First-principles data

crystal & symmetry & system & functional & remark & result \\
\hline
the gas-phase dissociative ionization e⁻ + MoOS2 → MoOS⁺ + S + 2 e⁻ & - & - & PBE0-D3(BJ)//ωB97X-D3(BJ) & not checked against measurements & thermodynamic energy threshold E$_{thr}$ at 0 K 12.50 eV \\
a-Al$_{2}$O$_{3}$ with OH coverage of 7.2 nm⁻² & - & surface O atom (bonded to H and 2 Al; donating an H bond to O; 2.5 Å below the adsorbate-free surface's top heavy atom) beside intact adsorbed SiCl4, adsorbed at an areal density of 0.90/nm² & HSE06 ΔSCF on r²SCAN+rVV10 geometries & its lab check passed, but had no case like this; one small patch, and a learned potential made the glass; the surface is metastable, as it has a lower form; a bond of the surface opens & E$_{B}$(O 1s) (adsorbate-free surface E$_{vac}$ = 0, calibrated to one experimental line) 538.10 eV; O 1s CLS relative to the substrate component 2.11 eV \\
gas-phase dissociation BiMe⁻ → Bi⁻ + CH3 & - & - & ωB97M-V//ωB97X-D3(BJ) & not checked against measurements & dissociation energy D_0 1.75 eV \\
dissociation of adsorbed CHNH into adsorbed HCN and H on the Si/Ti-terminated Ti$_{5}$Si$_{3}$(0001) surface & - & - & rev-vdW-DF2 & not checked against measurements; the program warned about an electronic state & ΔE of reaction with adsorbates at infinite separation -1.72 eV \\
hexagonal lanthana & No. 164 & missing La atom, total magnetization (μB): 1 for q = 0, 0 for q = -1, metastable minimum for q = 0 & DD-r²SCAN & the same atoms are lower as another defect; such values missed their lab check & vertical photoluminescence energy for electron capture at charge 0 3.56 eV \\
zinc(II) selenide (ZnSe) & - & Ni incorporated on the Zn sublattice, total spin moment of 2 μB in the 0 charge state and 1 μB in the -1 charge state & HSE06 & such values missed their lab check & luminescence band width at 0 K for capture of an electron by the defect with charge 0 0.15 eV; full width at half maximum of the emission band at 0 K for hole capture at charge -1 0.15 eV \\
gas-phase reaction SbEt2 → SbEt + Et & - & - & a collision-limit estimate on r²SCAN-D4//PBE0-D3(BJ) & not checked against measurements & log10 of an upper bound on the high-pressure rate constant in s⁻¹ at 200 °C -1.3; log10 of an upper bound on the high-pressure rate constant in s⁻¹ at 300 °C 2.3; log10 of an upper bound on the high-pressure rate constant in s⁻¹ at 400 °C 4.9 \\
unimolecular decomposition SbBr⁻ → Sb⁻ + Br in vacuum & - & - & ωB97M-V//ωB97X-D3(BJ) & not checked against measurements & dissociation energy D_0 3.13 eV \\
gaseous Zr(OiPr)2⁺ & - & doublet, cation of: diisopropoxozirconium & ωB97X-D3(BJ) & - & ZPE 5.385 eV \\
the gas-phase ligand exchange Mo(CH2CHCH2)Cp(CO)2 + AlCl3 → MoCpCl(CO)2 + Al(CH2CHCH2)Cl2 & - & - & transition-state theory with Eckart tunneling on r²SCAN-D4//ωB97X-D3(BJ) & not checked against measurements; in ωB97M-V at 300 °C it's limited by the products' separation, so only an upper bound & common logarithm of the high-pressure limiting rate coefficient in cm³ molecule⁻¹ s⁻¹ at 100 °C -28.5; common logarithm of the high-pressure limiting rate coefficient in cm³ molecule⁻¹ s⁻¹ at 200 °C -24.0; common logarithm of the high-pressure limiting rate coefficient in cm³ molecule⁻¹ s⁻¹ at 300 °C -21.1; common logarithm of the high-pressure limiting rate coefficient in cm³ molecule⁻¹ s⁻¹ at 400 °C -19.1 \\
S in place of one Al atom 4.9 Å below the Al/Sc-terminated Al3Sc(111) surface & - & - & r²SCAN+rVV10 on rescaled rev-vdW-DF2 geometries & the same calculation in rev-vdW-DF2 missed its lab check on pure metals & incorporation energy of S in place of Al (vs. gaseous H$_{2}$S less H$_{2}$ for S, crystalline Al for the removed atom) 0.31 eV \\
an extra Ru atom in amorphous SiOₓ with x = 1.5 & - & charge +1, mean over cells' lowest sites & r2SCAN & the glass is a bond-switching model & total magnetic moment 1 μ_B \\
clean Co(0001) single-crystal surface & - & ordered monolayer of the phosphonic acid C12H27O3P (R-PO(OH)2 → RPO3H* + ½ H2, R = dodecyl) & rev-vdW-DF2 & not checked against measurements; a small difference, which magnifies errors & differential reaction energy per molecule from 3.17 to 3.81 molecules/nm² (negative = favorable) -2.3 eV; differential reaction energy per molecule from 3.81 to 4.76 molecules/nm² (negative = favorable) -2.5 eV \\
O adatom, Se side, on free-standing monolayer Janus 2H-MoSSe & - & - & r²SCAN+rVV10 & not checked against measurements & binding energy of the free neutral atom to the sheet (positive if bound) 2.50 eV \\
Bi3 Ni1 & No. 62 & r2SCAN cell and atomic positions, with c > a > b & HSE06 & without dispersion, so weakly bound layers or chains may lie too far apart & ballistic-limit conductance per cross-sectional area, current crossing the (111) plane 0.417 ×10¹⁵ S/m² \\
intermediate in the aqueous cleavage of the Ge-O bond of Ge(GeH3)3-OH (a cluster model of germanium) by H3PO4 & - & 3 further explicit waters, etchant at 1 mol/L, associative path; at this point: adduct & B3LYP-D4/C-PCM & - & r(Ge–O_leaving) 2.346 Å \\
amorphous InGaZnO4 of low density (4.75 g/cm³) & - & O atom (bonded to 3 In and 1 Zn; 3.19 Å from the defect) at interstitial H (charge +1; as a hydroxyl; nearest metals In at 2.8 Å, In at 2.8 Å, Ga at 2.8 Å, In at 2.9 Å and Ga at 2.9 Å) & HSE06 on r²SCAN geometries & such values missed their lab check; a learned potential made the glass & ¹⁷O quadrupolar coupling constant C_Q 2.52 MHz \\
freestanding (111)-oriented Hf$_{0.5}$Zr$_{0.5}$O$_{2}$ thin film 5 cation layers thick, cut from the ferroelectric orthorhombic Pca2_1 phase & - & spontaneous polarization along c, Hf and Zr on alternating atomic planes, 2:1 F-for-O exchange, 2 O replaced per 45 Å² of each surface & one-shot HSE06 on r²SCAN+rVV10 orbitals and geometries & not checked against measurements; the k-mesh can miss a band edge & ionisation energy of the positively polarised face 6.75 eV; ionization potential (IP) of the negative polar face 9.91 eV; electron affinity χ of the positively poled surface 2.41 eV; electron affinity of the negative polar surface 5.57 eV; theoretical band gap E$_{g}$ (counting any surface states) 4.3 eV \\
H-passivated Ge(110) & - & reaction BCl3(g) + H* → BCl2* + HCl(g) (exchange with a surface group; the two bonds swap partners) at a surface Ge atom, surface supercell of 1.36 nm² & r²SCAN+rVV10 & - & d(B–Ge) at the TS (bond formed) 2.26 Å; d(Cl–H) at the TS (bond formed) 1.56 Å; R(Ge-H) in the transition-state geometry, bond broken 2.04 Å; R(B-Cl) in the transition-state geometry, bond broken 2.37 Å; lower bound on ν$_{imag}$ at the transition state 688 cm⁻¹ \\
gas-phase reaction FeI3 → FeI2 + I & - & - & CCSD(T)//PBE0-D3(BJ) & a large T1 diagnostic & bond dissociation enthalpy (BDE) at 298 K 146.0 kJ/mol \\
gas-phase reaction Y(iPr)3 → YH(iPr)2 + propene & - & - & PBE0-D3(BJ) & not checked against measurements & ΔrH(298 K) 107.3 kJ/mol; reaction entropy change at 298 K, 1 bar 171 J/(mol K) \\
rock-salt GaN doped with 4.17 at.% In (cation basis) & - & cell and ions relaxed to zero stress, single Ga$_{46}$In$_{2}$N$_{48}$ SQS cell & HSE06 on r²SCAN+rVV10 geometries & not checked against measurements & VBM position with the wurtzite VBM as zero, anion-aligned 0.10 eV; E$_{CBM}$ − E$_{CBM}$(wurtzite), aligned at the anions -1.07 eV \\
bare Cu(111) & - & reaction Ru(EtCp)2 → C14H17Ru* + H* (by C-H scission; Ru(EtCp)2 = bis(ethylcyclopentadienyl)ruthenium) at a full inhibitor layer of iodoethane (bound by EtI → C2H5* + I*; 2.7 per nm²), 1.48 nm² cell & r²SCAN+rVV10 & not checked against measurements & apparent barrier (transition state vs. separated reactants) 1.06 eV; activation barrier from the adsorbed state 1.78 eV; inhibitor-induced shift in transition-state energy (inhibited minus uninhibited surface, each at its best site) 1.10 eV; energy change of reaction from isolated reactants to adsorbed products 0.70 eV \\
oxygen vacancy (V_O) in amorphous indium zinc oxide with In:Zn = 1:3 & - & Fermi energy at E$_{C}$, chemical potential set by ½O$_{2}$ & r2SCAN & a learned potential made the glass; not checked against measurements & standard deviation of the defect formation energy across sites (q = +2) 0.62 eV \\
the reaction SiClCH3* → CH3* + SiCl* on Si-terminated C49-TiSi2(021) (axes a < c < b) & - & - & harmonic transition-state theory on r²SCAN+rVV10//rev-vdW-DF2 & the same calculation in rev-vdW-DF2 missed its lab check on barriers & log10 k$_{fwd}$ (s⁻¹) at 200 °C -0.4; log10 k$_{fwd}$ (s⁻¹) at 300 °C 1.8; log10 k$_{fwd}$ (s⁻¹) at 400 °C 3.4; log10 k$_{b}$ (s⁻¹ per site, unit coverages) at 300 °C -2.4 \\
atomic Al(ads) on the Al/Rh-terminated (211) plane of CsCl-type RhAl & - & ideal bulk termination & r²SCAN + transition-state theory with r²SCAN vibrations & this method missed its lab check on pure metals' adatoms; this ideal face wouldn't be stable in equilibrium & log10 of the surface-defect hopping diffusivity in cm²/s at 300 °C, parallel to [01$\bar{1}$] -13.8 \\
monoclinic zirconium dioxide & - & interstitial Si & r2SCAN & - & Q$_{Bader}$(Si), q = +4 3.29 e; Q$_{Bader}$(Si), q = +2 2.10 e; Q$_{Bader}$(Si), q = 0 1.00 e \\
SiOH adsorbed on Si-terminated tetragonal MoSi2(112) & - & - & rev-vdW-DF2 & this method missed its lab check; the surface itself rearranges & formation energy relative to H$_{2}$O(g), SiH$_{4}$(g) and H$_{2}$(g) -0.97 eV \\
gas-phase reaction Mo(N(CH3)2)4 → Mo(N(CH3)2)3(CH3N) + CH3 & - & - & ωB97M-V//PBE0-D3(BJ) & not checked against measurements & heat of reaction, ΔH, at 298 K 195.4 kJ/mol \\
amorphous In-Zn oxide (In:Zn = 1:1) & - & O atom (bonded to 1 In and 3 Zn; 3.56 Å from the defect) at interstitial H (charge -1; as H on metal; nearest metals Zn at 1.6 Å, In at 1.9 Å, Zn at 2.4 Å, Zn at 2.7 Å and In at 2.8 Å) & r2SCAN & such values missed their lab check; a learned potential made the glass; usually not the lowest form at this charge & ¹⁷O quadrupolar coupling constant C_Q 3.32 MHz; asymmetry η$_{Q}$ of the quadrupole coupling tensor 0.61 \\
gaseous W(vinyl)Cl5 & - & name: pentachloro(vinyl)tungsten & ωB97M-V//ωB97X-D3(BJ) & - & tungsten 5d content of the orbital containing the added electron in the relaxed negative ion 67 %; chlorine 3p content of the orbital containing the added electron in the relaxed negative ion 27 %; root-mean-square orbital radius r$_{rms}$ of the excess electron (relaxed anion) 1.8 Å \\
aqueous cleavage of the Si-Si bond of SiH3-SiH3 (a cluster model of silicon) by water & - & 3 additional explicit water molecules, pure water, direct pathway without an adduct & DLPNO-CCSD(T)/CBS//B3LYP-D4 plus ωB97M-V/SMD solvation & this method missed its lab check; in ωB97M-V/SMD it lies below a neighboring minimum, so is no barrier from that side & ΔG(separated reactants → TS2) at 25 °C with 2 H transfers in TS2 118.9 kJ/mol \\